Task: estimate the DFT (r2SCAN) result for YTiSbO6 (P312).
Answer: mean force-constant self-term for Y 172 N/m, mean force-constant self-term for Ti 335 N/m, mean force-constant self-term for Sb 604 N/m and mean force-constant self-term for O 218 N/m

Q: What does DFT (r2SCAN) give for tetragonal ZrSiO4 (zirconium(IV) silicate) (I41/amd)?
A: The mean force-constant self-term for Zr is 368 N/m, the mean force-constant self-term for Si is 739 N/m and the mean force-constant self-term for O is 316 N/m.

Q: What does r2SCAN+rVV10 give for NdPdBi (F-43m)?
A: The mean force-constant self-term for Nd is 125 N/m, the mean force-constant self-term for Pd is 79 N/m and the mean force-constant self-term for Bi is 113 N/m.

Q: What does DFT (r2SCAN) give for orthorhombic Ca3In2P4 (Pnnm)?
A: The mean force-constant self-term for Ca is 73 N/m, the mean force-constant self-term for In is 131 N/m and the mean force-constant self-term for P is 115 N/m.

Task: estimate the r2SCAN+U result for orthorhombic Rb2FeF5 (Pnma).
Answer: mean force-constant self-term for Rb 41 N/m, mean force-constant self-term for Fe 343 N/m and mean force-constant self-term for F 98 N/m

Task: estimate the r2SCAN+rVV10 result for monoclinic Ba3B2Se6 (C2/m).
Answer: mean force-constant self-term for Ba 58 N/m, mean force-constant self-term for B 238 N/m and mean force-constant self-term for Se 125 N/m

Q: What does r2SCAN+U give for CaMo2O4 (Fd-3m)?
A: The mean force-constant self-term for Ca is 154 N/m, the mean force-constant self-term for Mo is 338 N/m and the mean force-constant self-term for O is 188 N/m.

Task: estimate the r2SCAN+U result for monoclinic Bi12MnO20 (C2).
Answer: mean force-constant self-term for Bi 220 N/m, mean force-constant self-term for Mn 451 N/m and mean force-constant self-term for O 149 N/m

Task: estimate the DFT (r2SCAN) result for hexagonal SrZnOS (strontium zinc oxysulfide) (P63mc).
Answer: mean force-constant self-term for Sr 125 N/m, mean force-constant self-term for Zn 126 N/m, mean force-constant self-term for O 163 N/m and mean force-constant self-term for S 107 N/m

Task: estimate the r2SCAN+rVV10 result for C12H12Ag2CoN8 (P-421c).
Answer: mean force-constant self-term for Ag 154 N/m, mean force-constant self-term for Co 253 N/m, mean force-constant self-term for C 818 N/m, mean force-constant self-term for N 636 N/m and mean force-constant self-term for H 230 N/m

Q: What does r2SCAN+rVV10 give for rhombohedral Rb3Sc3HfSe8 (R-3m)?
A: The mean force-constant self-term for Rb is 36 N/m, the mean force-constant self-term for Sc is 116 N/m, the mean force-constant self-term for Hf is 145 N/m and the mean force-constant self-term for Se is 102 N/m.

Q: What does r2SCAN+rVV10 give for NaLiPb2Br6 (R3)?
A: The mean force-constant self-term for Na is 36 N/m, the mean force-constant self-term for Li is 18 N/m, the mean force-constant self-term for Pb is 60 N/m and the mean force-constant self-term for Br is 41 N/m.

Q: What does DFT (r2SCAN) give for monoclinic CaAl2O4 (calcium monoaluminate) (P21/m)?
A: The mean force-constant self-term for Ca is 153 N/m, the mean force-constant self-term for Al is 348 N/m and the mean force-constant self-term for O is 257 N/m.

Task: estimate the DFT (r2SCAN) result for Ba2WN3 (P-1).
Answer: mean force-constant self-term for Ba 83 N/m, mean force-constant self-term for W 668 N/m and mean force-constant self-term for N 209 N/m

Q: What does DFT (r2SCAN) give for rhombohedral Li8PtO6 (R-3)?
A: The mean force-constant self-term for Li is 92 N/m, the mean force-constant self-term for Pt is 630 N/m and the mean force-constant self-term for O is 190 N/m.

Task: estimate the DFT (r2SCAN) result for cubic ReTeS (F-43m).
Answer: mean force-constant self-term for Re 429 N/m, mean force-constant self-term for Te 142 N/m and mean force-constant self-term for S 227 N/m

Q: What does DFT (r2SCAN) give for orthorhombic Nb4B3C2 (Cmcm)?
A: The mean force-constant self-term for Nb is 288 N/m, the mean force-constant self-term for B is 236 N/m and the mean force-constant self-term for C is 246 N/m.

Task: estimate the r2SCAN+rVV10 result for C14H14Cu2I2N4 (P-1).
Answer: mean force-constant self-term for Cu 97 N/m, mean force-constant self-term for C 799 N/m, mean force-constant self-term for N 632 N/m, mean force-constant self-term for H 226 N/m and mean force-constant self-term for I 44 N/m

Task: estimate the r2SCAN+rVV10 result for monoclinic C7H7CaNO6 (C2/c).
Answer: mean force-constant self-term for Ca 150 N/m, mean force-constant self-term for C 814 N/m, mean force-constant self-term for O 456 N/m, mean force-constant self-term for N 624 N/m and mean force-constant self-term for H 249 N/m

Q: What does DFT (r2SCAN) give for tetragonal DyCo2B2 (I4/mmm)?
A: The mean force-constant self-term for Dy is 128 N/m, the mean force-constant self-term for Co is 301 N/m and the mean force-constant self-term for B is 187 N/m.

Task: estimate the DFT (r2SCAN) result for K3NpO4 (P2/c).
Answer: mean force-constant self-term for K 53 N/m, mean force-constant self-term for Np 479 N/m and mean force-constant self-term for O 124 N/m

Task: estimate the DFT (r2SCAN) result for triclinic CsCa(N3)3·H2O (P-1).
Answer: mean force-constant self-term for Cs 28 N/m, mean force-constant self-term for Ca 115 N/m, mean force-constant self-term for O 564 N/m, mean force-constant self-term for N 700 N/m and mean force-constant self-term for H 267 N/m

Task: estimate the DFT (r2SCAN) result for MgZrN2 (Pnma).
Answer: mean force-constant self-term for Mg 147 N/m, mean force-constant self-term for Zr 369 N/m and mean force-constant self-term for N 223 N/m

Q: What does r2SCAN+U give for mullite-type NdMn2O5?
A: The mean force-constant self-term for Nd is 229 N/m, the mean force-constant self-term for Mn is 388 N/m and the mean force-constant self-term for O is 212 N/m.